Relaxed structures from a DFT study of one Ar atom on free-standing monolayer h-BN with a 16-atom hole (four rings, fused as in pyrene) whose 10 rim atoms each carry one H; the relaxed defect's two sides differ

They can include metastable forms, forms that only their symmetry keeps from distorting, and reference structures, such as a clean host or a free molecule. Many lattices were held, and may come from another functional. Learned potentials proposed many of the starting structures, and made any amorphous part.

A sheet (56 B, 10 H and 56 N atoms), relaxed in r2SCAN+rVV10:
122
Lattice="19.9864 0 0 -9.9932 17.3087 0 0 0 14" pbc="T T F"
N 14.364 1.809 6.945
H 16.621 1.943 6.898
B 15.585 2.541 6.923
H 18.117 3.01 6.91
N -1.868 4.017 6.919
N 15.609 3.965 6.93
B -0.622 4.701 6.944
B 16.868 4.689 6.93
N -3.124 6.134 6.947
H 16.445 0.115 6.996
B 4.388 0.376 7.022
B 6.874 0.363 6.998
B 9.37 0.36 6.973
B 11.867 0.358 6.959
B 14.366 0.356 6.963
N 4.388 1.809 7.027
N 6.879 1.805 7.011
N 9.372 1.803 6.986
N 11.866 1.803 6.964
H 2.138 1.885 7.026
B 3.148 2.526 7.024
B 5.64 2.533 7.024
B 8.128 2.526 7.006
B 10.62 2.524 6.981
B 13.111 2.526 6.957
H 0.628 3.005 6.956
N 0.623 4.013 6.96
N 3.13 3.953 7.017
N 5.629 3.97 7.034
N 8.124 3.967 7.023
N 10.619 3.966 6.996
N 13.115 3.967 6.964
B 1.873 4.684 6.992
B 4.378 4.687 7.029
B 6.878 4.691 7.036
B 9.372 4.688 7.019
B 11.866 4.688 6.989
B 14.361 4.691 6.955
N -0.622 6.145 6.957
N 1.879 6.13 6.996
N 4.376 6.128 7.033
N 6.874 6.13 7.047
N 9.371 6.129 7.036
N 11.868 6.129 7.006
N 14.365 6.131 6.971
B 8.122 6.85 7.049
B 10.62 6.848 7.03
B 13.117 6.85 6.997
B -1.872 6.857 6.955
B 0.628 6.855 6.978
B 3.124 6.85 7.017
B 5.623 6.851 7.045
B 15.616 6.852 6.966
N -4.372 8.294 6.98
N -1.873 8.298 6.965
N 0.628 8.297 6.982
N 3.126 8.293 7.018
N 5.624 8.292 7.05
N 10.62 8.289 7.046
N 13.118 8.291 7.014
B -3.121 9.016 6.974
B -0.622 9.017 6.972
B 1.876 9.015 6.997
B 4.374 9.014 7.034
B 11.87 9.007 7.038
B 14.367 9.014 7.002
N -5.622 10.456 7.013
N -3.122 10.457 6.98
N -0.623 10.458 6.97
N 1.876 10.457 6.991
N 4.375 10.455 7.03
B -4.37 11.177 6.997
B -1.872 11.179 6.972
B 0.626 11.178 6.976
B 3.124 11.176 7.006
B 5.623 11.178 7.045
B 13.116 11.174 7.037
N -6.881 12.62 7.047
N -4.37 12.616 6.999
N -1.873 12.62 6.968
N 0.625 12.62 6.967
N 3.122 12.616 6.995
N 5.624 12.617 7.039
B -5.618 13.34 7.023
B -3.122 13.342 6.982
B -0.624 13.341 6.963
B 1.874 13.34 6.975
B 4.371 13.337 7.01
N -5.574 14.757 7.023
N -3.117 14.785 6.982
N -0.624 14.784 6.96
N 1.87 14.782 6.964
N 4.361 14.775 6.996
N 6.829 14.764 7.045
H -6.446 15.26 7.039
B -4.369 15.504 7.003
B -1.871 15.505 6.971
B 0.624 15.504 6.959
B 3.119 15.502 6.972
B 5.611 15.497 7.011
N -1.873 16.949 6.978
N 0.624 16.947 6.959
N 3.12 16.947 6.96
N 5.581 16.919 6.99
N -4.377 16.957 7.008
H -6.664 17.13 7.027
N 8.121 8.29 7.061
B 6.872 9.013 7.059
B 9.37 9.007 7.061
N 9.37 10.449 7.072
N 11.869 10.448 7.051
N 6.875 10.455 7.063
B 8.123 11.174 7.072
B 10.62 11.158 7.069
N 8.135 12.621 7.077
N 10.621 12.604 7.082
B 6.873 13.345 7.055
B 9.38 13.319 7.089
B 11.861 13.32 7.073
H -8.173 14.515 7.087
H 9.43 14.514 7.102
H 7.705 15.263 7.056

A sheet (1 Ar, 56 B, 10 H and 56 N atoms), relaxed in r2SCAN+rVV10:
123
Lattice="19.9864 0 0 -9.9932 17.3087 0 0 0 14" pbc="T T F"
H 9.43 14.519 5.246
H 7.7 15.27 5.235
H 16.443 0.127 5.308
N 8.134 12.629 5.334
N 10.622 12.612 5.346
B 9.381 13.326 5.302
B 6.871 13.353 5.333
H -8.169 14.523 5.337
N 6.825 14.772 5.278
B 5.608 15.508 5.332
N 5.578 16.931 5.338
B 14.367 0.368 5.441
N 9.37 10.458 5.416
B 8.123 11.183 5.402
B 10.621 11.166 5.403
N 5.623 12.626 5.403
B 4.37 13.348 5.43
B 11.863 13.329 5.382
N 4.359 14.786 5.399
B 11.868 0.37 5.531
N 14.368 1.82 5.52
N 8.122 8.301 5.534
N 10.62 8.3 5.518
B 6.873 9.024 5.532
B 9.37 9.018 5.488
B 11.871 9.018 5.512
N 4.375 10.467 5.542
N 6.874 10.465 5.462
N 11.871 10.458 5.457
B 5.623 11.188 5.467
B 13.117 11.185 5.493
N -6.88 12.632 5.473
N 3.122 12.627 5.497
B -5.619 13.353 5.546
B 1.874 13.351 5.525
N 1.87 14.793 5.507
B 3.119 15.513 5.456
N 3.12 16.959 5.472
B 9.372 0.371 5.61
N 9.374 1.815 5.622
N 11.868 1.814 5.555
H 16.625 1.953 5.597
B 10.622 2.535 5.593
B 13.114 2.537 5.558
B 15.589 2.551 5.597
N 10.621 3.978 5.6
N 13.118 3.978 5.597
B 9.374 4.699 5.615
B 11.869 4.699 5.595
B 14.364 4.702 5.637
N 6.875 6.143 5.644
N 9.372 6.14 5.588
N 11.87 6.14 5.586
N 14.366 6.142 5.641
B 8.123 6.861 5.589
B 10.621 6.859 5.564
B 13.119 6.861 5.598
N -4.371 8.306 5.64
N 5.625 8.304 5.601
N 13.119 8.302 5.566
B 4.375 9.026 5.607
B 14.368 9.025 5.586
N -5.621 10.467 5.555
N -3.122 10.469 5.623
N -0.623 10.471 5.645
N 1.876 10.469 5.613
B -4.37 11.189 5.582
B -1.872 11.191 5.625
B 0.626 11.19 5.611
B 3.124 11.188 5.55
N -4.371 12.628 5.575
N -1.873 12.633 5.609
N 0.625 12.631 5.575
B -3.123 13.354 5.605
B -0.624 13.353 5.591
N -5.575 14.77 5.598
N -3.118 14.798 5.63
N -0.624 14.796 5.589
H -6.447 15.273 5.594
B -4.37 15.516 5.649
B -1.871 15.517 5.622
B 0.625 15.515 5.553
N -1.872 16.961 5.64
N 0.625 16.959 5.563
B 6.875 0.375 5.687
N 6.881 1.817 5.705
B 8.13 2.538 5.662
N 5.631 3.983 5.74
N 8.126 3.979 5.654
N 15.611 3.974 5.673
B 6.879 4.703 5.681
N -3.123 6.145 5.726
N 4.378 6.141 5.728
B -1.872 6.869 5.747
B 3.126 6.864 5.737
B 5.625 6.863 5.659
B 15.618 6.864 5.668
N -1.873 8.311 5.702
N 0.629 8.31 5.719
N 3.127 8.306 5.676
B -3.121 9.028 5.655
B -0.622 9.029 5.69
B 1.877 9.028 5.671
N -4.376 16.969 5.71
B 4.39 0.389 5.791
N 4.391 1.822 5.814
B 5.643 2.545 5.754
N 3.133 3.968 5.844
B 4.38 4.701 5.772
B 16.868 4.701 5.754
N 1.881 6.145 5.8
N -0.622 6.159 5.804
B 0.629 6.869 5.778
H -6.659 17.14 5.84
H 2.144 1.901 5.931
B 3.153 2.54 5.869
H 18.115 3.024 5.885
N -1.87 4.031 5.857
N 0.624 4.03 5.916
B -0.622 4.716 5.865
B 1.875 4.7 5.859
H 0.629 3.023 5.953
Ar 10.529 11.132 8.765

A sheet (1 Ar, 56 B, 10 H and 56 N atoms), relaxed in r2SCAN+rVV10:
123
Lattice="19.9864 0 0 -9.9932 17.3087 0 0 0 14" pbc="T T F"
Ar 19.375 0.348 6.638
H 16.621 1.942 7.062
B 15.587 2.54 7.113
H 18.12 3.008 7.104
N -1.866 4.015 7.125
N 15.611 3.964 7.13
B 16.87 4.688 7.138
H 16.449 0.113 7.171
B 11.87 0.357 7.231
B 14.368 0.355 7.184
N 11.868 1.802 7.221
N 14.366 1.808 7.155
B 10.622 2.522 7.248
B 13.113 2.525 7.188
H 0.63 3.003 7.184
N 0.626 4.011 7.195
N 13.117 3.966 7.19
B -0.619 4.7 7.171
B 11.869 4.687 7.227
B 14.363 4.69 7.171
N -3.121 6.132 7.174
N -0.62 6.144 7.202
N 11.87 6.128 7.243
N 14.367 6.13 7.196
B 13.12 6.848 7.231
B -1.87 6.855 7.201
B 0.63 6.854 7.243
B 15.619 6.851 7.198
N -4.369 8.293 7.231
N -1.871 8.297 7.233
B -3.119 9.015 7.246
B 3.122 15.501 7.245
B 5.614 15.496 7.233
N 3.122 16.946 7.217
N 5.583 16.917 7.189
B 4.39 0.375 7.333
B 6.877 0.362 7.313
B 9.373 0.358 7.277
N 4.39 1.808 7.324
N 6.881 1.804 7.311
N 9.375 1.802 7.273
H 2.141 1.885 7.314
B 3.151 2.525 7.309
B 5.642 2.531 7.316
B 8.13 2.524 7.294
N 3.132 3.952 7.289
N 5.631 3.968 7.314
N 8.127 3.966 7.296
N 10.622 3.965 7.251
B 1.875 4.682 7.25
B 4.38 4.686 7.304
B 6.88 4.69 7.309
B 9.375 4.686 7.279
N 1.881 6.128 7.263
N 4.378 6.126 7.306
N 6.876 6.129 7.314
N 9.373 6.127 7.289
B 3.127 6.849 7.292
B 5.626 6.849 7.315
B 8.125 6.848 7.308
B 10.622 6.847 7.275
N 0.63 8.296 7.264
N 3.128 8.291 7.3
N 5.626 8.291 7.32
N 8.124 8.289 7.317
N 10.622 8.288 7.293
N 13.12 8.289 7.258
B -0.62 9.015 7.258
B 1.878 9.014 7.288
B 4.376 9.012 7.314
B 6.875 9.012 7.322
B 9.372 9.006 7.313
B 11.872 9.005 7.288
B 14.369 9.012 7.259
N 9.372 10.447 7.325
N 11.872 10.447 7.311
N -5.619 10.454 7.289
N -3.12 10.456 7.276
N -0.621 10.457 7.279
N 1.878 10.455 7.296
N 4.377 10.454 7.315
N 6.877 10.454 7.325
B -4.367 11.175 7.293
B -1.87 11.177 7.284
B 0.628 11.176 7.289
B 3.126 11.175 7.303
B 5.625 11.177 7.317
B 8.125 11.173 7.326
B 10.622 11.156 7.327
B 13.119 11.172 7.312
N -6.878 12.619 7.334
N -4.368 12.614 7.313
N -1.87 12.619 7.297
N 0.627 12.618 7.29
N 3.124 12.615 7.294
N 5.627 12.616 7.304
N 8.137 12.62 7.324
N 10.623 12.603 7.343
B -5.616 13.339 7.331
B -3.12 13.34 7.309
B -0.622 13.34 7.293
B 1.876 13.338 7.284
B 4.373 13.336 7.285
B 6.876 13.344 7.298
B 9.382 13.317 7.341
B 11.863 13.319 7.348
N -5.571 14.756 7.345
N -3.115 14.784 7.315
N -0.622 14.783 7.29
N 1.873 14.781 7.267
N 4.363 14.774 7.253
N 6.833 14.762 7.26
H 7.708 15.263 7.253
B -4.367 15.502 7.33
B -1.869 15.503 7.301
B 0.627 15.502 7.272
N -1.87 16.948 7.299
N 0.627 16.946 7.259
N -4.375 16.956 7.329
H -6.663 17.129 7.341
H -8.172 14.514 7.361
H 9.432 14.512 7.353
H -6.443 15.259 7.356
